Computed values

With DFT-r2SCAN, we obtain for Sr4Ag2In (R-3m) an average interband contribution to Im(ε) in the 800–2500 nm range of 35.